Computed values

We ran MS2 on Ga substituting for Si (site 2 of 3) in titanium aluminum silicide (Ti4AlSi3) (space group Pm) (dopant: Ga, 16.7%) and found that its density of states within about 0.4 eV of the Fermi level is 0.549 states/eV per atom.
When a neutral Ga-on-Li antisite (8-fold site) in Li-Ga compound Li2Ga (space group Cmcm) (36-atom supercell) is calculated with r2SCAN, the density of states within about 0.4 eV of the Fermi level is 0.201 states/eV per atom.
We ran PBEsol on chromium ruthenium nitride (Cr2Ru2N) (space group P4/mmm) (remark: doubtful) and found that its density of states within about 0.4 eV of the Fermi level is 1.120 states/eV per atom.
We ran PBEsol on Pt substituting for Ni in Co2NiSi6 (space group C2/m) (1 in 4) and found that its density of states within about 0.4 eV of the Fermi level is 0.251 states/eV per atom.